Holes in In2Se5 (Cc) was studied in HSE06 + SOC, where its maximum S²σ/τ at 300 K equals 8.2 ×10¹⁰ W/(m K² s), its maximum S²σ/τ at 600 K equals 15 ×10¹⁰ W/(m K² s) and its maximum S²σ/τ at 900 K equals 18 ×10¹⁰ W/(m K² s).